First-principles data

gaseous Se(iPr)2, name: diisopropylselenium
functional: binary-encounter-Bethe (BEB) theory on Hartree-Fock orbitals with an ωB97M-V threshold
remark: this method missed its lab check
maximum total electron-impact ionization cross section: 20.5 Å²

gaseous Cr(CO)5(OH2), name: aquapentacarbonylchromium
functional: binary-encounter-Bethe (BEB) theory on Hartree-Fock orbitals with an ωB97M-V threshold
remark: not checked against measurements; its ionization threshold is unsure
maximum total electron-impact ionization cross section: 19.1 Å²
electron energy at the ionization cross section maximum: 98 eV

gaseous WF2Cl2, name: dichlorodifluorotungsten
functional: binary-encounter-Bethe (BEB) theory on G0W0 levels//ωB97X-D3(BJ)
remark: not checked against measurements
maximum total electron-impact ionization cross section: 13.6 Å²
electron energy at the ionization cross section maximum: 81 eV

gaseous Hf(NEt2), name: (diethylamido)hafnium
functional: binary-encounter-Bethe (BEB) theory on G0W0 levels//ωB97X-D3(BJ)
remark: not checked against measurements
maximum total electron-impact ionization cross section: 21.6 Å²
electron energy at the ionization cross section maximum: 63 eV

gaseous TiF2(NH2), name: amidodifluorotitanium
functional: binary-encounter-Bethe (BEB) theory on G0W0 levels//ωB97X-D3(BJ)
remark: not checked against measurements
maximum total electron-impact ionization cross section: 8.69 Å²
electron energy at the ionization cross section maximum: 97 eV

gaseous Y(OH)(OiPr)2, name: hydroxodiisopropoxoyttrium
functional: binary-encounter-Bethe (BEB) theory on G0W0 levels//ωB97X-D3(BJ)
remark: not checked against measurements
maximum total electron-impact ionization cross section: 28.5 Å²
electron energy at the ionization cross section maximum: 78 eV

gaseous CH3CF=CH2, name: 2-fluoropropene
functional: binary-encounter-Bethe (BEB) theory on G0W0 levels//ωB97X-D3(BJ)
remark: this method missed its lab check
maximum total electron-impact ionization cross section: 8.55 Å²

gaseous AsMe, name: methylarsenic
functional: binary-encounter-Bethe (BEB) theory on G0W0 levels//ωB97X-D3(BJ)
remark: this method missed its lab check
maximum total electron-impact ionization cross section: 7.68 Å²

gaseous SiF2(NHMe), name: difluoro(methylamido)silicon
functional: binary-encounter-Bethe (BEB) theory on Hartree-Fock orbitals with an ωB97M-V threshold
remark: this method missed its lab check
maximum total electron-impact ionization cross section: 9.04 Å²

gaseous Ge(SiH3)3, name: tris(silyl)germanium
functional: binary-encounter-Bethe (BEB) theory on Hartree-Fock orbitals with an ωB97M-V threshold
remark: this method missed its lab check
maximum total electron-impact ionization cross section: 17.1 Å²

gaseous GaH(OEt), name: ethoxohydridogallium
functional: binary-encounter-Bethe (BEB) theory on Hartree-Fock orbitals with an ωB97M-V threshold
remark: this method missed its lab check
maximum total electron-impact ionization cross section: 10.2 Å²

gaseous RuHF2, name: difluorohydridoruthenium
functional: binary-encounter-Bethe (BEB) theory on G0W0 levels//ωB97X-D3(BJ)
remark: not checked against measurements
maximum total electron-impact ionization cross section: 8.13 Å²
electron energy at the ionization cross section maximum: 98 eV